First-principles data

PBEsol run on Mo (space group Im-3m, no. 229), Hf randomly substituted for Mo, 3.0 defects per 100 lattice sites finished: smallest nearest-neighbour separation between hafnium atoms = 2.81 Å, d_min(Hf–Mo) = 2.71 Å, smallest nearest-neighbour separation between molybdenum atoms = 2.61 Å